DFT results

* CaMg(PO4)F in C2/c, at 300 K: r²SCAN median phonon mean free path for heat conduction 1.9 nm, median vg (heat carriers) 3.0 km s⁻¹, τ_median of heat-conducting phonons 0.75 ps